PBE0 gives Al6 As3 P2 Sb1 (Cm, monoclinic) (remark: doubtful: it includes the strain energy of another functional's geometry) an energy of mixing from Al2PAs and Al2SbAs in the R3m structure of 1.561 meV/atom.